crystal, space group, system, method, result
Mg3CuO4 (magnesium copper oxide), #221, "Au substitutional on Cu, 1 in 4", PET-MAD-S 1.6 (machine-learned potential), substitution energy 2.9 eV
GeAs3, Im-3m, -, GGA-PBE, density 6.109 g/cm³; mean distance to the nearest neighbour 2.724 Å; lattice constant a 5.448 Å; mean distance from Ge to its 6 nearest neighbours 2.724 Å; mean distance from As to its 6 nearest neighbours 2.724 Å